DFT results

At the r2SCAN meta-GGA level, hexagonal VCo₄Pt in No. 191 shows a colour CIELAB (L*) of 83, a colour CIELAB (a*) of 0.00, a colour CIELAB (b*) of -2 and a colour CIELAB (C*) of 2.

At the r2SCAN+rVV10 level, monoclinic RbMnPaSe₄ in No. 11 shows a field gradient Vzz (Rb) of -2.74 ×10²¹ V/m², a field gradient's asymmetry (Rb) of 0.55, a quadrupole coupling size (Rb) of 8.86 MHz, a highest NQR line (Rb) of 4.65 MHz, a field gradient Vzz (Mn) of -2.93 ×10²¹ V/m² and a field gradient's asymmetry (Mn) of 0.60.

At the r2SCAN meta-GGA level, tetragonal YScPt₂ in No. 123 shows an interband ε2 (0.5 eV) of 26, an interband ε2 (0.75 eV) of 8.2, an interband ε2 (1 eV) of 5.6, an interband ε2 (1.25 eV) of 8.2, an interband ε2 (1.5 eV) of 12 and an interband ε2 (2 eV) of 8.1.

According to r2SCAN meta-GGA, cubic Hf₆AuGa in No. 200 has a site moments (Hf) of 0.03 μB.

According to HSE06 hybrid DFT, orthorhombic NaGa(TeO₃)₂ in No. 61 has a calculated least direct gap of 4.36 eV, a calculated band gap with spin-orbit coupling of 4.32 eV and a calculated least direct gap with spin-orbit coupling of 4.32 eV.

According to r2SCAN meta-GGA, rhombohedral Ca₃SeO₆ in No. 148 has a hole mass (in the ab plane) of 3.9 m_e and a hole mass (along c) of 5.8 m_e.

At the r2SCAN+U level, monoclinic Li₂NiCr(PO₄)₂ in No. 11 shows an electrons per atom (filled shells, Ni 3d) of 8.2, a band centre from the valence band top (filled shells, Ni 3d) of -5.16 eV, an electrons per atom (filled shells, Cr 3d) of 4.4, a band centre from the valence band top (filled shells, Cr 3d) of -2.01 eV, an electrons per atom (filled shells, P 3p) of 1.1 and a band centre from the valence band top (filled shells, P 3p) of -8.36 eV.

According to r2SCAN+rVV10, cubic PbS₂ in No. 205 has an electron density of states mass of 5.2 m_e, an effective density of conduction states at 300 K of 3e+20 per cm³, a distance to the next conduction band of 0.00 eV, a hole mass of 0.32 m_e, a hole density of states mass of 0.66 m_e and an effective density of valence states at 300 K of 1.3e+19 per cm³.

At the r2SCAN meta-GGA level, tetragonal NbPt₉Ga₂ in No. 123 (remark: metallic, and in good metals electrons carry most of the heat) shows a bulk over shear modulus of 2.87, a longitudinal sound speed of 4.43 km/s, a transverse sound speed of 2.16 km/s, a mean sound speed of 2.43 km/s, a Debye temperature of 292 K and a minimum lattice thermal conductivity of 0.79 W/(m K).

According to r2SCAN meta-GGA, tetragonal Hf₃Pd₁₂Au in No. 123 has a states at Fermi level with spin-orbit coupling of 0.26 per eV per atom.

According to r2SCAN+rVV10, monoclinic Sr₂AcPaAs₄ in No. 10 has a hole mass (at 15° from [101]) of 0.26 m_e, a hole mass (along b) of 0.70 m_e and a hole mass (at 15° from [10−1]) of 1.0 m_e.

According to r2SCAN meta-GGA, Ta2NbMo in Fm-3m has a plasma frequency of 8.36 eV, a rms Fermi velocity of 6.64 ×10⁵ m/s and a resistivity times mean free path of 4.96 ×10⁻¹⁶ Ω m².